{"compound": "Nb3S4", "space_group": "P63/m", "system": "reaction: anode_Li", "method": "the RPA on a reaction (on r²SCAN's orbitals)", "RPA average voltage vs. Li down to 0.05 V [V]": 1.22}
{"compound": "Ti2Si5", "space_group": "P-1, #2", "method": "r2SCAN", "calculated density [g/cm³]": 3.78, "energy above the convex hull of competing phases [meV per atom]": 59, "cohesive energy per atom [eV per atom]": 5.08, "density of states at the Fermi energy [per eV per atom]": 0.26}
{"compound": "Ca2Bi2SiO4(PO4)2", "space_group": "P1, #1", "method": "r²SCAN+rVV10", "shear modulus G [GPa]": 29, "elastic modulus [GPa]": 73}
{"compound": "Li2BeGeO4", "space_group": "I-4, #82", "method": "r²SCAN+rVV10", "calculated density [g/cm³]": 3.59, "energy above the convex hull of competing phases [meV per atom]": 17, "cohesive energy per atom [eV per atom]": 5.21}
{"compound": "NaGaCr2O4", "space_group": "P3m1, #156", "method": "r²SCAN+U", "calculated density [g/cm³]": 4.88, "energy above the convex hull of competing phases [meV per atom]": 48, "density of states at the Fermi energy [per eV per atom]": 0.05}
{"compound": "SrIr2O5", "space_group": "Pbcm", "method": "r²SCAN+rVV10", "remark": "the magnetic order is undecided", "max. atomic moment [Bohr magnetons]": 0.28, "magnetisation μ0M [T]": 0.15, "abs((N_↑ − N_↓)/(N_↑ + N_↓)) at EF [%]": 21, "E(lowest non-FM order) − E(FM) [meV per magnetic atom]": 0.0}
{"compound": "Fe3NS2", "space_group": "Cmc2_1, #36", "system": "double counting: fixed, bands: pbesol, kelvin: 600", "method": "PBEsol+DMFT at 600 K with a fixed double counting, paramagnetic", "paramagnetic DMFT band gap [eV]": 0.0, "max. long-lived local moment mz (DMFT, PM phase) [Bohr magnetons]": 2.83, "maximum instantaneous local moment along a single axis (DMFT) [Bohr magnetons]": 3.06}
{"compound": "K4FeTe3", "space_group": "Cc, #9", "method": "r2SCAN", "mean atomic volume [A^3/atom]": 39.5}
{"compound": "Al4O5", "space_group": "P2_1/c, #14", "system": "no spin", "method": "r2SCAN", "formation energy from the elements [eV per atom]": -3.01}
{"compound": "Ag2MnCO2F5(001)", "space_group": "P-1, #2", "method": "r2SCAN", "VBM depth below vacuum [eV]": 5.88}
{"compound": "Sc2WO5", "space_group": "P2_1/c, #14", "method": "r2SCAN", "magnetic moment [μ_B/atom]": 0.00}
{"compound": "Gd2Zn2O5", "space_group": "Pca2_1, #29", "method": "r2SCAN", "magnetic moment [μ_B/atom]": 0.00}